{"formula": "(3NH₂ + NH₃)/AlN(0001) with one adsorbate on each top-layer Al", "case": "surface N atom (bonded to 3 H and Al; donating 2 H bonds to N, donating an H bond to O; 0.1 Å below the adsorbate-free surface's top heavy atom) beside reacted hexafluoroacetylacetone (enol) (split into C5HF6O2 (with no bond to the surface) and H (on N)), coverage 1.00 per nm²", "xc": "HSE06 ΔSCF on r2SCAN+rVV10 geometries", "remark": "its lab check passed, but had no case like this; the slab has an unscreened polarization field; the slab's own field lowers the top's lines by roughly 0.55 eV against the substrate's; other products may be lower", "N 1s core-electron binding energy (CEBE) from the adsorbate-free substrate's vacuum level on a scale anchored to one measured line [eV]": 403.08, "E_B(N 1s) − E_B(substrate N 1s) [eV]": 2.32}
{"formula": "gas-phase dissociative ionization e⁻ + nHexNH2 → CH3CH2CH2CH2CH2CH2⁺ (rearranged) + NH2 + 2 e⁻", "case": "parent molecule: hexylamine", "xc": "r2SCAN-D4//ωB97X-D3(BJ)", "thermodynamic energy threshold E_thr at 0 K [eV]": 10.15}
{"formula": "α-cristobalite-type SiO₂(101) with 4.9 CH₃/nm² attached to surface silicon atoms", "case": "C atom (in C5H8O2; bonded to 2 C and O) of reacted acetylacetone (enol) (turned into C6H11O2 (with CH3 from the slab, on Si)), coverage 0.61 per nm²", "xc": "r2SCAN ΔSCF on r2SCAN+rVV10 geometries", "remark": "not checked against measurements; other products may be lower", "C 1s core-level shift relative to C bonded to O and 2 C in gas-phase Hacac (heavy-atom neighbors at 1.25, 1.43 and 1.50 Å) [eV]": -1.80, "initial-state part of the C 1s shift (relative to C bonded to O and 2 C in gaseous Hacac, 1.25, 1.43 and 1.50 Å from its heavy neighbours) [eV]": -0.89, "final-state (screening) part of the C 1s shift (relative to C bonded to O and 2 C in gaseous Hacac, 1.25, 1.43 and 1.50 Å from its heavy neighbours) [eV]": -0.91}
{"formula": "Rh(111) (clean surface)", "case": "surface Rh atom (bonded to 9 Rh, and to C and 2 Co of the adsorbate; level with the adsorbate-free surface's top heavy atom) beside reacted dicobalt hexacarbonyl tert-butylacetylene (split into C10H10Co2O4 (on Rh) and 2 × CO (on Rh)), coverage 1.01 per nm²", "xc": "PBEsol ΔSCF on r2SCAN+rVV10 geometries", "remark": "its lab check passed, but had no case like this; other products may be lower", "Rh 3d5/2 binding energy (referenced to the Fermi level, calibrated to one measured line) [eV]": 307.25, "E_B(Rh 3d5/2) − E_B(substrate Rh 3d5/2) [eV]": 0.03}
{"formula": "bare (1̄11) surface of monoclinic HfO₂", "case": "N atom (bonded to 2 C and Hf, and to Hf of the surface; N-C 1.46 to 1.48 Å, N-Hf 2.34 Å, N-surface Hf 2.38 Å) of intact adsorbed HfCp(NMe2)3, coverage 0.76 per nm²", "xc": "r2SCAN ΔSCF on r2SCAN+rVV10 geometries", "remark": "its lab check passed, but had no case like this", "N 1s core-electron binding energy (CEBE) from the adsorbate-free substrate's vacuum level on a scale anchored to one measured line [eV]": 403.27}
{"formula": "uncoated TiN(100) substrate", "case": "ordered monolayer of the amine C12H27N (R-NH2 → RNH2*, R = dodecyl), 3.2 molecules per nm², 2 per cell", "xc": "rev-vdW-DF2", "remark": "this kind of calculation missed its lab check; such changes were mostly too negative", "work function change upon coating [eV]": -1.61}
{"formula": "nitrogen substituting for oxygen in amorphous In₂O₃", "case": "at an O site originally bonded to In at 2.06 Å, In at 2.13 Å, In at 2.21 Å, In at 2.44 Å", "xc": "HSE06 hybrid DFT", "remark": "a learned potential made the glass; not checked against measurements, and a related check on crystals missed; the RPA puts such levels lower in energy; one site in one model", "transition level ε(+/-) measured down from the CBM [eV]": 0.34}
{"formula": "amorphous In-Ga-Zn oxide (In:Ga:Zn = 2:1:1)", "case": "O vacancy (charge +1; the missing O was bonded to 1 In, 1 Ga and 1 Zn; nearest metals Ga at 1.6 Å, In at 2.3 Å, Zn at 2.6 Å, Ga at 3.4 Å and Zn at 3.5 Å)", "xc": "HSE06 on r2SCAN geometries", "remark": "not checked against measurements; a learned potential made the glass; this form is never the stable one in HSE06", "overall ESR hyperfine broadening from In, Ga and H nuclei (standard deviation σ) [mT]": 79.8, "RMS field spread σ_B of the whole In, Ga and H EPR hyperfine pattern about its center of gravity (largest single-nucleus contribution excluded) [mT]": 27.6, "spin participation ratio (as a fraction of a cell of about 170 atoms)": 0.032}
{"formula": "elementary step SiH₄(ads) + Cl(ads) → SiH₃(ads) + HCl(ads) on tetragonal MoSi₂(112) with Si termination", "xc": "harmonic transition-state theory on optB88-vdW//rev-vdW-DF2", "remark": "the same calculation in rev-vdW-DF2 missed its lab check on barriers", "log₁₀(k_1/s⁻¹), forward step, per site with θ = 1 for each adsorbed reactant, T = 200 °C": -4.3, "log₁₀(k_1/s⁻¹), forward step, per site with θ = 1 for each adsorbed reactant, T = 300 °C": -1.6, "log₁₀(k_1/s⁻¹), forward step, per site with θ = 1 for each adsorbed reactant, T = 400 °C": 0.4, "log10 of the reverse reaction rate per site in s⁻¹ at unit coverages and 300 °C": 4.8}
{"formula": "zinc-blende indium phosphide", "sg": "#216", "case": "vacancy–H defect pair (v_P–Hᵢ), in its lowest form at each charge", "xc": "DD-r2SCAN", "relaxation volume in charge state 0 [Å³]": -14.9, "min. slope of formation energy vs. (001) biaxial tensile strain across orientational variants of the defect, charge 0 [meV/%]": -9, "upper bound over defect orientations of the formation energy change per unit tensile biaxial strain in the (001) plane, defect charge 0 [meV/%]": 198, "strain derivative of the defect formation energy for uniaxial stress along [110] (tensile strain positive), charge state 0, minimum over defect orientations [meV/%]": -4, "dE_f/dε for uniaxial stress ∥ [110] (ε > 0 in tension, q = 0, max. over orientations) [meV/%]": 111}
{"formula": "surface reaction SiH₂* → SiH* + H* on the Si-terminated MnP-type RhSi(011) surface (axes b < a < c)", "xc": "harmonic transition-state theory on r2SCAN+rVV10//rev-vdW-DF2", "remark": "the same calculation in rev-vdW-DF2 missed its lab check on barriers; the saddle has no imaginary mode on a rigid slab", "log10 k_f(200 °C) in s⁻¹": 7.8, "log10 k_f(300 °C) in s⁻¹": 8.7, "log10 k_f(400 °C) in s⁻¹": 9.3, "log10 of the reverse reaction rate per site in s⁻¹ at unit coverages and 300 °C": 8.7}
{"formula": "gaseous CH3C(CH2)(CH3)NHNH2", "xc": "ωB97M-V//ωB97X-D3(BJ)", "remark": "not checked against measurements", "adiabatic electron affinity [eV]": 0.61}
{"formula": "oxygen interstitial close to the SiO₂/Si₃N₄ interface", "case": "0.5 Å into the amorphous Si3N4 from interface 1, bonded to 2 Si at charge +1, bonded to 2 Si at charge -2", "xc": "r2SCAN meta-GGA", "remark": "one site in one model; shallow levels aren't counted; the defect moves or rebonds away from this site; its depth differs with its charge", "lowest-formation-energy charge state with the Fermi level at the valence band edge of amorphous Si₃N₄ [e]": 0.00, "q at E_F = E_CBM of amorphous Si₃N₄ [e]": -2}
{"formula": "platinum (Pt)", "sg": "#225", "case": "substitutional Si dopant", "xc": "DFT (PBEsol)", "remark": "this method missed its lab check", "isotropic elastic dipole (positive for lattice expansion) [eV]": -4.5}
{"formula": "bare CoSi2(111), ending in a Si-Co-Si trilayer", "case": "C atom (bonded to O and W, and to Co of the surface) of intact adsorbed W(CO)6, coverage 0.91 per nm²", "xc": "r2SCAN+rVV10", "remark": "partly dissociated, with a bond stretched by over 18%; at best metastable, as a reacted form is lower", "carbon–oxygen bond length [Å]": 1.28, "carbon–tungsten bond length [Å]": 2.16, "C–Co(surf) bond length [Å]": 1.81, "height above the topmost non-hydrogen atom of the adsorbate-free surface [Å]": 1.4}
{"formula": "Zr vacancy on Si-terminated C49 ZrSi2(021)", "case": "ideal cut", "xc": "r2SCAN + transition-state theory with r2SCAN vibrations", "remark": "this method missed its lab check on pure metals' adatoms; its lowest form is Si vacancy plus Si on Zr's site; a lower path may exist; a lower form of the defect may exist; may not be converged with the cell's size; another, rearranged cut of this plane is lower; this ideal face wouldn't be stable in equilibrium; an unusually large prefactor, for which the harmonic approximation is untested", "log10 D_defect (cm²/s) at 300 °C, ∥ [100]": -25.5, "log10 of the surface mass-transport diffusivity δD (cm³/s) at 100 °C along [100], stoichiometric crystal": -57.9, "log10 of the surface mass-transport diffusivity δD (cm³/s) at 300 °C along [100], stoichiometric crystal": -40.3, "log10 of the surface mass-transport diffusivity δD (cm³/s) at 400 °C along [100], stoichiometric crystal": -35.5}
{"formula": "Si₅₂N₅₆H₁₆ supercell representing Si-rich amorphous SiN:H with 13 at% H", "case": "reaction Si-H + H2O → Si-OH + H2 of one molecule with one Si-H bond, at one 1.49 Å bond picked for a low transition state and for a low product, with the attacked Si bonded to 2 H and 2 N, and the leaving H to 1 Si", "xc": "transition-state theory on r2SCAN+rVV10", "remark": "not checked against measurements; the glass is a bond-switching model; may be several orders of magnitude too high; no tunnelling or back reaction", "log10 of the rate constant in s⁻¹ from the pre-reaction complex at 25 °C": -8.8, "log10 of the reaction rate per bond in s⁻¹ at 25 °C, in equilibrium with the gas at 1 bar": -9.0}
{"formula": "sublimation of crystalline WSF₄ as intact molecules", "case": "chain structure, space group Pca21, 8 formula units per primitive cell", "xc": "r2SCAN+rVV10//rev-vdW-DF2", "remark": "the same calculation in rev-vdW-DF2 missed its lab check on differences between like compounds", "sublimation energy excluding zero-point and thermal contributions [kJ/mol]": 83.2, "molar enthalpy of sublimation at T = 298 K [kJ/mol]": 78.5}
{"formula": "Mo(110) bearing 0.9 terrace F per nm²", "case": "etch step *MoOF2 + *F → MoOF3(g) (the Mo is an adatom, and takes F from the terrace), 1.12 nm² cell", "xc": "rev-vdW-DF2//r2SCAN+rVV10", "remark": "not checked against measurements; a structure isn't fully relaxed; the open-shell product is less sure", "reaction energy to the separated products [eV]": 4.25, "desorption energy of the volatile product [eV]": 3.93, "energy cost of releasing the gaseous product from its lowest adsorbed form found [eV]": 4.14}
{"formula": "copper (Cu)", "sg": "#225", "case": "copper vacancy at the unstable stacking fault (USF) on (110) for a slip vector of 1/2[11̄0]", "xc": "r2SCAN meta-GGA", "relaxation volume far from the fault [Å³]": -3.7}
{"formula": "dissociation of an isolated Si(CF₃)Cl₂ molecule into Si(CF₃)Cl and Cl⁻ upon capture of a free electron", "xc": "PBE0-D3(BJ)//ωB97X-D3(BJ)", "remark": "not checked against measurements", "thermodynamic energy threshold E_thr at 0 K [eV]": -0.11}
{"formula": "gas-phase oxidative addition Pt(acac)2 + Si2H6 → Pt(SiH3)2(acac)2", "case": "acac: acetylacetonate", "xc": "PW6B95-D3(BJ)//ωB97X-D3(BJ)", "remark": "the same calculation in ωB97M-V missed its lab check on transition metals' reaction enthalpies", "enthalpy change from reactants to products at 298 K [kJ/mol]": -77.1}
{"formula": "gas-phase reaction NHCHCHNH → NHCHCN + H2", "xc": "r2SCAN-D4//PBE0-D3(BJ)", "remark": "the same calculation in ωB97M-V missed its lab check on main-group barriers", "ΔH‡(298 K), single step [kJ/mol]": 378.3}
{"formula": "amorphous Al₂O₃ with 7.2 OH per 100 Å² of surface", "case": "reaction O-H* + AlMe2(OiPr) → O-AlMe(OiPr)* + CH4 (AlMe2(OiPr) = isopropoxodimethylaluminium) at a full inhibitor layer of acetylacetone (enol) (bound by Hacac + OH* → C5H7O2* + H2O; 3.6 per nm²), less one molecule per cell,, 1.11 nm² cell, gas at 10 Pa", "xc": "transition-state theory on ωB97M-V//r2SCAN+rVV10", "remark": "not checked against measurements; one patch of a glass that a learned potential made; the slab has a lower form; with estimated vibrations", "log10 of the rate constant from the adsorbed state in s⁻¹ at 250 °C": 3.2}